With DFT (PBEsol), we obtain for C5HfNNb3Ti2 [Cm, no. 8] a lattice constant a of 13.56 Å, a b of 3.128 Å, a c-axis lattice parameter of 6.265 Å, a ρ of 8.052 g/cm^3, a ⟨dNN⟩ of 2.164 Å and a β angle of the conventional unit cell of 103.2 deg. With r2SCAN meta-GGA, we obtain for Mg2Zn3O5 [Imm2] a lattice constant a of 3.229 Å, a b of 16.09 Å, a c-axis lattice parameter of 4.558 Å, a ρ of 4.556 g/cm^3, a ⟨dNN⟩ of 1.968 Å and a min. Mg–1NN distance of 1.961 Å. In the lab, ClCs (Fm-3m) shows a = 7.02 Å (rocksalt) and a density of 3.23 g/cm³ (halite type, high-temperature phase). Calculations on rock-salt ClCs [Fm-3m, no. 225] with DFT (PBEsol) yield a lattice constant a of 6.890 Å, a ρ of 3.419 g/cm^3, a ⟨dNN⟩ of 3.445 Å and a shortest interatomic distance involving Cs of 3.445 Å. With PBE+D3(BJ), we obtain for Mo2S7SeSn2 [P3m1, no. 156] a lattice constant a of 3.368 Å, a c-axis lattice parameter of 24.13 Å, a ρ of 5.132 g/cm^3 and a ⟨dNN⟩ of 2.515 Å. Calculations on N4Nb3Ta [P3m1, no. 156] (at a pressure of 6 GPa) with DFT-LDA yield a lattice constant a of 2.923 Å, a c-axis lattice parameter of 11.11 Å, a ρ of 10.42 g/cm^3, a ⟨dNN⟩ of 2.170 Å, a min. Nb–1NN distance of 2.161 Å and a first-shell Nb bond distance (max.) of 2.233 Å. With DFT (PBEsol), we obtain for InN2Sc [P3m1, no. 156] a lattice constant a of 3.242 Å, a c-axis lattice parameter of 15.66 Å, a ρ of 6.563 g/cm^3 and a ⟨dNN⟩ of 2.267 Å. With DFT (PBE), we obtain for HfNbCN [R3m] (-1% uniaxial strain along [0001]) a lattice constant a of 3.202 Å, a c-axis lattice parameter of 15.59 Å, a ρ of 10.71 g/cm^3, a ⟨dNN⟩ of 2.244 Å, a min. N–1NN distance of 2.276 Å and a first-shell N bond distance (max.) of 2.283 Å. Calculations on KLaNbO6Ru [F-43m, no. 216] (+1.5% uniaxial strain parallel to [111]) with DFT (PBEsol) yield a lattice constant a of 7.904 Å, a ρ of 6.295 g/cm^3, a ⟨dNN⟩ of 2.115 Å, a min. Nb–1NN distance of 1.960 Å, a first-shell Nb bond distance (max.) of 1.979 Å and an average strain perpendicular to the loading direction of -0.398 %. Experiment gives CeO2 (Fm-3m) a = 5.411 Å (cerianite) and a density of 7.216 g/cm³ (fluorite, 299 K, X-ray density). With DFT (PBEsol), we obtain for ceria (CeO2) [Fm-3m] a lattice constant a of 5.398 Å, a ρ of 7.269 g/cm^3, a ⟨dNN⟩ of 2.337 Å, a min. O–1NN distance of 2.337 Å and a first-shell O bond distance (max.) of 2.337 Å. Calculations on Lu2ScIn9 [P-3m1] (-2.4% biaxial strain in the (11-20) plane) with DFT (PBE) yield a lattice constant a of 6.399 Å, a c-axis lattice parameter of 7.808 Å, a ρ of 8.365 g/cm^3, a ⟨dNN⟩ of 3.165 Å, a min. In–1NN distance of 3.146 Å and a first-shell In bond distance (max.) of 3.347 Å. With rev-vdW-DF2, we obtain for Mo3S8W [P-6m2, no. 187] a lattice constant a of 3.168 Å, a c-axis lattice parameter of 24.71 Å, a ρ of 5.629 g/cm^3 and a ⟨dNN⟩ of 2.411 Å. Calculations on BiFeO2S [P4mm, no. 99] with DFT (PBE) yield a lattice constant a of 3.814 Å, a c-axis lattice parameter of 5.671 Å, a ρ of 6.620 g/cm^3, a ⟨dNN⟩ of 2.131 Å, a min. Bi–1NN distance of 2.371 Å and a first-shell Bi bond distance (max.) of 2.371 Å.